Simulation summary

Formula & Space group & Case & Functional & Remark & Result \\
\hline
OH-terminated α-cristobalite SiO$_2$(101) bearing 4.9 single Si–OH groups per square nanometer & - & Cl atom (in Cl3V; bonded to V) of the adsorbed product of the step O-H* + VCl4 → O-VCl3* + HCl, coverage 0.61 per nm² & r2SCAN ΔSCF on r2SCAN+rVV10 geometries & its lab check passed, but had no case like this; the product may have lower forms & Cl 2p3/2 binding energy (referenced to the vacuum level of the adsorbate-free surface, calibrated to one measured line) 204.17 eV \\
bare Mo(110) & - & band of the bend of CH bonded to two C and Ru (mixed with the C-C stretch of CH bonded to two C and Ru; the 4th highest in wavenumber of 6 such; 2 modes per cell) at the reacting site after the step RuCp2 → Ru(C5H5)* + C5H5*, 1.1 nm² cell & r2SCAN+rVV10 & not checked against measurements; the product may have lower forms & IR intensity per cell from the dynamic dipole normal to the surface 0.0 km/mol \\
SiH$_2$I$_2$ adsorbate on a CoSi(100) slab with Co/Si termination and 1.9 preadsorbed C5H5 per nm² & - & 1.56 nm² cell & rev-vdW-DF2 & this method missed its lab check on clean surfaces; it may split as it lands & adsorption energy (negative values indicate binding) -2.49 eV \\
4H-SiC & P63mc & O on C's site next to Ti on Si's site, in its lowest form at each charge & DD-r2SCAN & the spin is unsure; not checked against measurements & V$_{rel}$ (q = 0) 6.0 Å^3; slope of the defect formation energy versus biaxial strain in the (001) plane (tensile positive) for charge state 0 -108 meV/%; dE_f/dε for uniaxial stress ∥ [100] (ε > 0 in tension, q = 0, min. over orientations) -70 meV/%; highest slope of formation energy vs. tensile strain among defect orientations, uniaxial stress along [100], charge 0 10 meV/% \\
short-circuited bottom SrRuO$_3$(001) (SrO-terminated) / tetragonal P4mm PbTiO$_3$(001) / top SrMoO$_3$(001) (SrO-terminated) capacitor & - & 17 cation planes thick, ending in TiO2, cubic perovskite SrRuO3 and cubic perovskite SrMoO3 strained to fit the film, abrupt single-domain model, polarized away from the top interface, at the interface that the polarization points away from & r2SCAN+rVV10 & not checked against measurements & d$_{int}$ (last cation plane of the film to first plane of the electrode) 2.10 Å; Δz$_{buckling}$ (first electrode layer) 0.35 Å; net Bader charge on the half of the electrode adjacent to the interface 3.33 e/nm²; average Bader charge of the film's outermost O atoms -1.30 e; Δz$_{max}$ of the film's O beyond its outermost cations 0.29 Å \\
wurtzite GaN & - & Mg–Zn complex (Mg$_\text{Ga}$–Zn$_\text{Ga}$), charge 0, spin 1, about Cs symmetry, nucleus: Ga with 4 N at 1.92 to 1.95 Å, 1.92 Å from the atom with the most spin, mean of 2 alike & DD-PBE0 on HSE06 geometries & probably depends on the cell's size; the isotropic part lacks core polarization & isotropic hf interaction constant a of ⁶⁹Ga -49.5 MHz; anisotropic part (A∥ − a$_{iso}$)/2 of the ⁶⁹Ga hyperfine interaction -0.48 MHz \\
silicon nitride Si-N scission by OH⁻ with N(CH$_3$)$_4$⁺ (aqueous, cluster model Si(NHSiH$_3$)F$_2$-NHSiH$_3$) & - & 3 further explicit waters, etchant at 1 mol/L, its parts already together, associative path & ωB97M-V/SMD//B3LYP-D4 & this method missed its lab check & electronic energy ΔE of the prereaction complex referenced to the free reactants -41.8 kJ mol⁻¹; electronic energy change from the separated reactants to the first intermediate (adduct) -140.1 kJ mol⁻¹; ΔE$_{elec}$ of the H-transfer transition state TS2 vs. separated reactants -75.3 kJ mol⁻¹; electronic energy of the second intermediate (adduct) relative to the isolated reactants -80.2 kJ mol⁻¹; third-transition-state electronic energy ΔE measured from the isolated reactants (Si–N bond scission accompanied by H transfer) -70.6 kJ mol⁻¹; relative electronic energy of the product complex (separated reactants set to zero) -160.0 kJ mol⁻¹ \\
bare rhodium (111) substrate & - & band of the symmetric Rh-Si stretch of SiH bonded to three Rh (one mode per cell) at the reacting site before the step SiH3* → SiH2* + H* (earlier: SiH4 dissociates at its bond to H), 1.0 nm² cell & r2SCAN+rVV10 & such values missed their lab check in r2SCAN+rVV10; two H had left the Si atom beforehand, which the equation doesn't show & vibrational frequency in the harmonic approximation 449 1/cm; harmonic vibrational frequency upon H-to-D isotopic substitution 442 1/cm \\
IrSi & Pnma & free-standing 1.26 nm thick (001) film, 16 atomic layers, both faces Si-terminated and cut 0.89 Å above the next Ir layer & RPBE on rescaled r2SCAN geometries & this method missed its lab check on elements' work functions & electron work function 4.71 eV \\
Al$_2$O$_3$ (bulk) & R-3c & etch reaction 1/2 Al2O3(s) + 3 HCl(g) + NMe3(g) → AlCl3(NMe3)(g) + 1.5 H2O(g) & ωB97M-V//r2SCAN+rVV10 & only r2SCAN+rVV10 has a lab check's verdict & overall reaction energy per removed atom -0.37 eV \\
one Re adatom on free-standing monolayer 1H-MoS$_2$ carrying a columnar O double substitution of S & - & where it lands, in a periodic sheet of 81 atoms & HSE06+rVV10 on r2SCAN+rVV10 geometries & - & highest occupied level relative to vacuum on the atom side -5.52 eV; absolute LUMO level on the vacuum scale, atom side -4.30 eV \\
monoclinic ZrO$_2$ & P2$_1$/c & F–Ga complex (F$_\text{O}$–Ga$_\text{Zr}$), charge -1, spin 1/2, on the O site with 3 Zr at a mean 2.09 Å, about C1 symmetry, nucleus: O with 3 Zr at 2.10 to 2.20 Å and 1 Ga at 2.27 Å, 2.27 Å from the atom with the most spin & PBEsol on HSE06 geometries & this charge is never the stable one; the sign means little, as η is near 1 & electric quadrupole interaction constant eQV_zz/h of O-17 0.82 MHz \\